Simulation summary

* NdSm₂Ta₃O₁₂ [P2₁/c]: HSE06 (remark: 4f levels left out) calculated band gap 5.24 eV
* Mg₃Al₁₄O₂₄ [P3̄m1]: HSE06 calculated band gap 6.66 eV
* CoInTe₂ [C2]: HSE06 calculated band gap 0.62 eV
* HgSbF₇ [Pnma]: r²SCAN+rVV10 calculated band gap 2.69 eV
* AgCu₂Ga₃O₆ [P3̄m1]: DD-r²SCANH with spin-orbit coupling calculated band gap 2.19 eV
* LiAgGaAlS₄ [I4̄]: HSE06 calculated band gap 3.55 eV
* LiSc₂PSe₂ [P3̄m1]: evGW0 calculated band gap 1.27 eV
* Ca₅Sn₂As₆ [C2/m]: HSE06 calculated band gap 1.32 eV
* monoclinic double perovskite Sr₂ScNbO₆: HSE06 calculated band gap 4.63 eV
* ZnSbO₃F [Pca2₁]: HSE06 calculated band gap 2.28 eV
* cobalt diboride [Pmmn]: r2SCAN calculated band gap 0.00 eV
* PbVO₃(OH) [Pc]: r²SCAN+rVV10 calculated band gap 2.83 eV